Q: What does a learned potential, at 300 K with vibrations, on a structure that the potential relaxed and DFT didn't give for cubic Tb$_2$RuIn [Fm$\bar{3}$m, cubic]?
A: The vibrationally corrected equilibrium volume at 300 K (machine learning interatomic potential) is 22.79 Å^3/atom.

Task: estimate the DFT (r2SCAN) result for tetragonal Mg$_3$In [I4/mmm, tetragonal].
Answer: E$_f$ -0.1 eV/atom

Task: estimate the DFT (r2SCAN) result for K5Sb2I [I4/mcm].
Answer: electron effective mass in the lightest direction 0.29 m_e, electron effective mass in the heaviest direction 1.11 m_e, electron effective mass for density of states calculations 0.70 m_e, energy of the next band above the CBM at the same k-point, relative to the CBM 1.24 eV, minimum energy separation to the next conduction band for states near the CBM 1.05 eV and minimum eigenvalue of the hole effective-mass tensor 2.13 m_e

Task: estimate the DFT (r2SCAN) result for K3(NO2)2I [Cm].
Answer: net magnetization 0.0 μ_B/atom